MACE-MPA-0 (machine-learned potential) run on ZrWGe (space group No. 129) (remark: without LO-TO splitting) finished: top zone-centre optical mode = 239 cm⁻¹
PET-OMat-S (machine-learned potential) run on Sc3CoAg2 (space group Cmmm) (remark: without LO-TO splitting) finished: top zone-centre optical mode = 239 cm⁻¹
MACE-MPA-0 (machine-learned potential) run on InPbI3 (space group No. 63) (remark: without LO-TO splitting) finished: top zone-centre optical mode = 102 cm⁻¹
SevenNet-l3i5 (machine-learned potential) run on Au3AsSe3 (space group No. 161) (remark: without LO-TO splitting) finished: top zone-centre optical mode = 236 cm⁻¹
MACE-MPA-0 (machine-learned potential) run on Y5SbBi4 (space group No. 87) (remark: without LO-TO splitting) finished: top zone-centre optical mode = 144 cm⁻¹
PET-OMat-S (machine-learned potential) run on TaRhNi2 (space group No. 123) (remark: without LO-TO splitting) finished: top zone-centre optical mode = 244 cm⁻¹
PBEsol run on V3Mo5 (space group Im-3m) (remark: without LO-TO splitting) finished: top zone-centre optical mode = 298 cm⁻¹
PBEsol run on Sb2O2Se (space group Immm) (remark: without LO-TO splitting) finished: top zone-centre optical mode = 285 cm⁻¹
rigid-ion Morse (force field) run on Mg6TiO8 (space group No. 225) (remark: without LO-TO splitting) finished: top zone-centre optical mode = 781 cm⁻¹
HSE06 run on HfCuPb (space group No. 194) (remark: without LO-TO splitting) finished: top zone-centre optical mode = 182 cm⁻¹
PBEsol run on YTaGe (space group No. 129) (remark: without LO-TO splitting) finished: top zone-centre optical mode = 211 cm⁻¹
PET-MAD-S 1.6 (machine-learned potential) run on Zn4SSe2Te (space group No. 160) (remark: without LO-TO splitting) finished: top zone-centre optical mode = 304 cm⁻¹
PBEsol run on V5MoFe4 (space group No. 123) (remark: without LO-TO splitting) finished: top zone-centre optical mode = 330 cm⁻¹
PET-MAD-S 1.6 (machine-learned potential) run on Au2AlInS4 (space group No. 17) (remark: without LO-TO splitting) finished: top zone-centre optical mode = 466 cm⁻¹
EAM (force field) run on Co5Pt6 (space group Immm) (remark: doubtful: it relaxed to a cell whose proportions differ from the given one's by over 8%; without LO-TO splitting) finished: top zone-centre optical mode = 267 cm⁻¹
PET-OMAD-S (machine-learned potential) run on BaAg2TlSe4 (space group No. 121) (remark: without LO-TO splitting) finished: top zone-centre optical mode = 190 cm⁻¹